DFT results

At the LDA level, YbRuIn2 (Cmcm) (remark: doubtful: it includes the strain energy of another functional's geometry) shows a ΔHf of -0.31 eV atom⁻¹.
At the PBEsol level, Fe2Si (P-3m1) shows a ΔHf of -0.48 eV atom⁻¹. In the lab, Fe2Si (phase not stated) shows a formation enthalpy of -77.9 kJ/mol.
According to SOGGA, tetragonal CaCdO2 (P4/nmm) has a ΔHf of -2.03 eV atom⁻¹.
According to vdW-DF, tetragonal Mg2CuAlTe4 (I-42m) has a ΔHf of -0.67 eV atom⁻¹.
At the r2SCAN level, rhombohedral Sn3Cd4S3Se4 (R3m) (remark: doubtful: it includes the strain energy of another functional's geometry) shows a ΔHf of -0.54 eV atom⁻¹.
According to r2SCAN+rVV10, monoclinic Ti2SnSe6 (C2/m) has a ΔHf of -0.98 eV atom⁻¹.
According to LDA, trigonal CsMnVF6 (P-31m) (remark: doubtful: it includes the strain energy of another functional's geometry) has a ΔHf of -2.86 eV atom⁻¹.
At the TM level, Sc2Pt3Pd3 (Pmmm) shows a ΔHf of -0.90 eV atom⁻¹.
At the r2SCAN level, monoclinic YC2 (C2/m) shows a ΔHf of -0.47 eV atom⁻¹. As measured, YC2 (I4/mmm) has a formation enthalpy of -0.376 eV/atom (298.15 K).
At the MACE-MPA-0+D3(BJ) (machine-learned potential) level, monoclinic AlInCl6 (C2/c) shows a ΔHf of -1.54 eV atom⁻¹.
At the mBEEF level, orthorhombic HfTi2N (Cmmm) shows a ΔHf of -1.06 eV atom⁻¹.
At the r2SCAN+D3(BJ) level, orthorhombic SNF3 (Pnma) shows a ΔHf of -0.95 eV atom⁻¹.
At the r2SCAN level, Ca2LaGaCu2Se6 (Pm) shows a ΔHf of -1.32 eV atom⁻¹.
According to r2SCAN, orthorhombic Hf2ZnAl (Pmmm) has a ΔHf of -0.28 eV atom⁻¹.
At the MACE-MPA-0 (machine-learned potential) level, rhombohedral NaRuO3 (R-3c) (remark: not the ground state) shows a ΔHf of -1.31 eV atom⁻¹.
According to PBEsol, Pt3PdNi4 (Pmm2) has a ΔHf of -0.01 eV atom⁻¹.
According to rSCAN, monoclinic Pb3HgSSe3 (Cm) (remark: doubtful: it includes the strain energy of another functional's geometry) has a ΔHf of -0.53 eV atom⁻¹.
At the r2SCAN+rVV10 level, monoclinic Mn2CrSe6 (C2/m) (remark: doubtful: it includes the strain energy of another functional's geometry) shows a ΔHf of -0.68 eV atom⁻¹.
According to rev-vdW-DF2, CH3Cl (Cmc21) (remark: doubtful: it includes the strain energy of another functional's geometry) has a ΔHf of -0.29 eV atom⁻¹.
At the LDA level, trigonal MgCd2HgTe4 (P3m1) shows a ΔHf of -0.43 eV atom⁻¹.
At the HSE06 level, rhombohedral BeHgZn2Se4 (R3m) (remark: doubtful: it includes the strain energy of another functional's geometry) shows a ΔHf of -0.68 eV atom⁻¹.
At the r2SCAN level, Mg4Pt3Cd (P4/mmm) shows a ΔHf of -0.72 eV atom⁻¹.
At the MACE-MPA-0 (machine-learned potential) level, tetragonal BaTiS3 (P4mm) shows a ΔHf of -1.62 eV atom⁻¹.
At the r2SCAN+rVV10 level, monoclinic C12F8N4S2 (C2/m) shows a ΔHf of -0.33 eV atom⁻¹.